Calculated properties

compound  system  functional  remark  dopant or impurity segregation energy, bulk Ru substitutional site as zero (negative if trapped) [eV]
hcp Ru (11-24)[1-100] symmetric tilt grain boundary containing Cr  substituting for Ru 2.6 Å from the boundary plane, one solute atom per 0.65 nm²  DFT-r2SCAN  this method missed its lab check  -0.01